First-principles data

At the r2SCAN+U level, CrRb2O3 (C2/m) shows a net spin moment of 0.00 Bohr magnetons per atom.